First-principles data

Y4MgV3O12 [P-1] was studied in r2SCAN+U, where its total magnetic moment per atom equals 0.0 μB/atom.

HfPuCa2N4 [No. 10] was studied in r2SCAN, where its total magnetic moment per atom equals 0.5 μB/atom.

NbMgLa2O6 [No. 148] was studied in r2SCAN, where its total magnetic moment per atom equals 0.0 μB/atom.

Ca5Ga2Ge [I4/mcm] was studied in r2SCAN, where its total magnetic moment per atom equals 0.1 μB/atom.

Within r2SCAN, AlYLaGe [No. 38] is found to have a total magnetic moment per atom of 0.1 μB/atom.

Pt2MnSr2 [No. 71] was studied in r2SCAN, where its total magnetic moment per atom equals 0.0 μB/atom.

Within r2SCAN, Ni7Zr4Ge6 [No. 229] is found to have a total magnetic moment per atom of 0.2 μB/atom.

Within r2SCAN, CoSc2 [No. 12] is found to have a total magnetic moment per atom of 0.0 μB/atom.

U2YRb3S6 [No. 12] was studied in r2SCAN+rVV10, where its total magnetic moment per atom equals 0.5 μB/atom.

Cu2YF6 [No. 12] was studied in r2SCAN+U, where its total magnetic moment per atom equals 0.1 μB/atom.

Ga2Pd2Ce [No. 129] was studied in r2SCAN, where its total magnetic moment per atom equals 0.0 μB/atom.

RbPu3O9 [P-1] was studied in r2SCAN+U, where its total magnetic moment per atom equals 0.5 μB/atom.

Within r2SCAN, AlVTi [No. 194] is found to have a total magnetic moment per atom of 0.0 μB/atom.

Within r2SCAN+U, VPO4·2H2O [No. 14] is found to have a total magnetic moment per atom of 0.2 μB/atom.

Within r2SCAN+rVV10, UH4I5 [No. 79] is found to have a total magnetic moment per atom of 0.0 μB/atom.

Co4Y3Si4 [No. 217] was studied in r2SCAN, where its total magnetic moment per atom equals 0.0 μB/atom.

Within r2SCAN+rVV10, Ce4N2Te2Se [No. 12] is found to have a total magnetic moment per atom of 0.4 μB/atom.

NiTeO4 [No. 74] was studied in r2SCAN+U+rVV10, where its total magnetic moment per atom equals 0.0 μB/atom.

Within r2SCAN+U, Pu2K3O5F2 [No. 2] is found to have a total magnetic moment per atom of 0.0 μB/atom.

Within r2SCAN+U, VMnAgO4 [No. 62] is found to have a total magnetic moment per atom of 0.0 μB/atom.

Cr4AlCuTe8 [No. 216] was studied in r2SCAN+rVV10, where its total magnetic moment per atom equals 0.0 μB/atom.

Within r2SCAN+U, Rb2TlFeF6 [P21/c] is found to have a total magnetic moment per atom of 0.0 μB/atom.

MgAgF6 [No. 163] was studied in r2SCAN, where its total magnetic moment per atom equals 0.0 μB/atom.

Within r2SCAN+U, Mn3Mg2O8 [No. 186] is found to have a total magnetic moment per atom of 0.7 μB/atom.